compound & case & method & remark & ΔBE(Hf 4f7/2) relative to Hf bonded to 3 N and 5 C in HfCp(NMe2)3(g) [eV] & initial-state part of the Hf 4f7/2 shift (relative to Hf bonded to 3 N and 5 C in gaseous HfCp(NMe2)3) [eV] & final-state (screening) part of the Hf 4f7/2 shift (relative to Hf bonded to 3 N and 5 C in gaseous HfCp(NMe2)3) [eV] \\
\hline
hydroxylated monoclinic HfO2(-111), with 2.3 terminal OH and 2.3 bridging OH per nm² & Hf atom (in C6H18HfN3; bonded to 3 N, and to 2 O of the surface) of the adsorbed product of the step O-H* + HfCp(NMe2)3 → O-Hf(NMe2)3* + CpH, coverage 0.76 per nm² & r2SCAN ΔSCF on r2SCAN+rVV10 geometries & not checked against measurements; the product may have lower forms; less sure for a transition metal in a compound & 0.16 & 0.90 & -0.74 \\